NH<sub>2</sub>NH adsorbed on the Mo(110) surface with 2.3 preadsorbed EtCp ligands per nm², supercell area of 1.75 nm² / RPBE//rev-vdW-DF2 (remark: the same calculation in rev-vdW-DF2 missed its lab check on clean surfaces) / formation energy relative to NH<sub>3</sub>(g) and H<sub>2</sub>(g): 1.79 eV